{"compound": "alpha-PbO2-type titanium dioxide", "system": "Cr_Ti", "method": "r2SCAN with HSE06 band edges", "ZPL position for electron capture by a center of charge 0 [eV]": 2.29, "Franck–Condon relaxation energy on electron trapping by the 0 charge state [eV]": 0.81, "mean phonon energy ħω for electron capture at q = 0 [meV]": 78, "HR factor S, lower limit (e⁻ capture, charge state 0)": 10.4, "classical energy barrier to non-radiative electron capture by the defect in charge state 0 [eV]": 0.68, "peak photon energy emitted if electron capture by the 0 charge state is radiative [eV]": 1.48}
{"compound": "Ag2CdGeTe2Se2", "space_group": "C2, monoclinic", "system": "Sb_Ge, at the allowed chemical potentials that minimize its formation energy", "method": "r2SCAN+rVV10 with HSE06 band edges", "formation energy with the Fermi level at midgap [eV]": 1.04}
{"compound": "lanthanum zirconium oxide (La4Zr3O12)", "space_group": "P1, triclinic", "system": "V_Zr, Wyckoff position 1a (0.84, 0.7, 0.46)", "method": "r2SCAN with HSE06 band edges", "no. of unpaired electrons for defect charge +4": 2, "no. of unpaired electrons for defect charge +3": 1, "no. of unpaired electrons for defect charge +2": 0.00, "no. of unpaired electrons for defect charge +1": 1, "no. of unpaired electrons for defect charge 0": 2, "no. of unpaired electrons for defect charge -1": 1}
{"compound": "cubic yttrium oxide(110) surface", "space_group": "Ia-3, cubic", "system": "YO2-terminated, with O, 2 Y, O, YO2 and YO3 beneath, from the bulk band edges", "method": "HSE", "electron affinity [eV]": 0.33, "measured": "Y2O3 (Ia-3): electron affinity = 1.84 eV"}
{"compound": "ordered Rb0.5Li0.5F(001) surface", "space_group": "C2/c, monoclinic", "system": "Rb-terminated, with F beneath", "method": "r²SCAN", "E_SS − E_V (filled surface states) [eV]": 0.54, "tensile surface stress τ averaged over in-plane directions [N/m]": 0.3}
{"compound": "cadmium beryllium selenide (CdBe2Se3)", "space_group": "Fdd2, orthorhombic", "system": "Cd_i", "method": "r2SCAN with HSE06 band edges", "trap level E_t − E_v (+/2+) [eV]": 1.73, "trap depth E_c − E_t (+/2+) [eV]": 1.61, "trap level E_t − E_v (0/+) [eV]": 2.14, "trap depth E_c − E_t (0/+) [eV]": 1.20, "trap level E_t − E_v (-/0) [eV]": 2.95, "trap depth E_c − E_t (-/0) [eV]": 0.39}
{"compound": "Cu2CdSiSe2S2", "space_group": "C2", "system": "(101) surface, ending in Cu2CdSiSe2S2 over Cu2CdSiSe2S2, from the bulk band edges", "method": "HSE", "valence band maximum below the vacuum level [eV]": 6.00}
{"compound": "ordered Cd0.5Zn0.5GeP2", "space_group": "I-4, tetragonal", "system": "V_Zn", "method": "DD-RSH-CAM", "remark": "further charges may be stable", "trap level E_t − E_v (+/2+) [eV]": 0.43, "trap depth E_c − E_t (+/2+) [eV]": 1.49, "trap level E_t − E_v (0/+) [eV]": 0.47, "trap depth E_c − E_t (0/+) [eV]": 1.44, "trap level E_t − E_v (2-/0) [eV]": 0.55, "trap depth E_c − E_t (2-/0) [eV]": 1.37}
{"compound": "yttrium oxyfluoride (YOF)", "space_group": "P21/c, monoclinic", "system": "(100) slab, F-terminated, with Y beneath", "method": "r²SCAN", "E_SS − E_V (filled surface states) [eV]": 0.14, "onset of empty surface states below the bulk CB edge [eV]": 0.43, "tensile surface stress τ averaged over in-plane directions [N/m]": 0.1}
{"compound": "magnesium scandium gallium oxide (MgScGaO4)", "space_group": "Imma, orthorhombic", "system": "H_i, at the allowed chemical potentials that minimize its formation energy", "method": "r2SCAN with HSE06 band edges", "formation energy with the Fermi level at midgap [eV]": 0.59}
{"compound": "alpha-SnO", "space_group": "P4/nmm", "system": "In on Sn's site next to a vacancy of Sn", "method": "HSE", "trap level E_t − E_v (3-/-) [eV]": 0.28, "trap depth E_c − E_t (3-/-) [eV]": 0.34}
{"compound": "wurtz-stannite Cu2CdSiSe4", "system": "V_Se, 4b site (0.23, 0.16, 0.64), under growth conditions most favorable to the defect", "method": "r2SCAN with HSE06 band edges", "formation energy with the Fermi level at midgap [eV]": 1.97}
{"compound": "Ba7LaRh3 intermetallic", "space_group": "R3m, rhombohedral", "method": "r2SCAN+rVV10", "calculated band gap E_g [eV]": 0.00}
{"compound": "B0.933Ir0.067As", "space_group": "F-43m, cubic", "system": "disordered solid solution", "method": "r²SCAN", "volume [Å³ per atom]": 14.2}
{"compound": "C17H9Cl2NO3Pb(10-1) surface", "space_group": "P-1, triclinic", "system": "terminated by HCl (out of C2OH2Cl), with H (out of CH2), CH (out of CH2), C2OH (out of C2OH2Cl) and C beneath", "method": "r2SCAN+rVV10", "surface energy [J/m^2]": 0.20}
{"compound": "titanium aluminum silicide (Ti6AlSi)", "space_group": "P-6m2, hexagonal", "system": "(0001) slab, Ti3Al-terminated, with Ti3Si beneath and, on the other side, Ti3Si-terminated, with Ti3Al beneath", "method": "r²SCAN", "averaged surface energy E_surf [J/m^2]": 2.12, "average tensile surface stress (τ_11 + τ_22)/2 [N/m]": 1.7}